Ag3Te2 (No. 164)
functional: r2SCAN
mean atomic volume: 24.6 Å3/atom

Mg3CdHgSeTe4 (Cm)
functional: r2SCAN
computed band gap: 1.49 eV